First-principles data

optB88-vdW//rev-vdW-DF2 run on atomic H adsorbed on Ni/Si-terminated NiSi(111) precovered with 1.7 CH2CHCH2 per nm², 1.16 nm² cell (remark: the same calculation in rev-vdW-DF2 missed its lab check on clean surfaces) finished: formation energy (against H2(g)) = -0.61 eV, change in adsorption energy from the clean surface (positive if weaker) = 0.01 eV
optB88-vdW//rev-vdW-DF2 run on atomic O on CHC-precovered Rh(111) (3.0 CHC/nm²), 1.01 nm² cell (remark: the same calculation in rev-vdW-DF2 missed its lab check on clean surfaces) finished: formation energy (against H2O(g) and H2(g)) = 0.31 eV, change in adsorption energy from the clean surface (positive if weaker) = 0.15 eV